Simulation summary

Compound & Symmetry & System & Functional & Remark & Binding energy to the dislocation (positive = attractive) at a Fermi level 0.57 eV above the VBM [eV] & Binding energy to the dislocation (positive = attractive) at a Fermi level 1.74 eV above the VBM [eV] \\
\hline
silicon carbide & P63mc & He_i at the Si core of the vacancy-type Frank partial, 4H, 1/4[0001] Burgers vector, ⟨11-20⟩ line, (0001) fault, lowest core configuration found, one defect per 12.3 Å of dislocation line & r2SCAN meta-GGA & this method missed its lab check in Si; the clean core has a lower form, which was corrected for & 1.42 & 1.42 \\